Calculated properties

MnP-structured RhSi(010) with 1 C adatom/cell, in-plane cell area 142 Å² by PBEsol + Boltzmann transport (remark: the same calculation in r2SCAN missed its lab check on pure metals) => surface diffuseness 1 − p (0 = fully specular) 0.900, current-direction-averaged slope of film resistivity versus inverse thickness per surface, thick-film limit 172.42 μΩ cm nm, thickness-normalised excess resistivity Δρ·d for one surface of a thick film, current in the [100] direction 289.33 μΩ cm nm, thickness-normalised excess resistivity Δρ·d for one surface of a thick film, current in the [001] direction 55.54 μΩ cm nm, defect cross-section for diffuse scattering 23.5 Å², defect-induced increase in the resistivity-thickness product, scaled to a defect density of 1 nm⁻² 45.05 μΩ cm nm